| Crystal | Space group | System | Method | Remark | Hole capture cross section by direct multiphonon emission at room temperature for the defect in charge state 0 [cm²] | Hole capture cross section by direct multiphonon emission at 450 K for the defect in charge state 0 [cm²] | C_p (300 K, direct multiphonon capture, defect charge q = 0 before capture) [cm³/s] | E_a(σ_p) near 300 K, q = 0 before capture [eV] |
|---|---|---|---|---|---|---|---|---|
| wurtzite GaN | P63mc | copper-on-gallium substitution (Cu_{Ga}), spin-polarized, total moment 3 μB at charge state +1 and 2 μB at charge state 0 | HSE06 + one-dimensional multiphonon theory | such values missed their lab check badly, and real capture can be far faster | 1e-14 | 7.5e-15 | 1e-07 | -0.02 |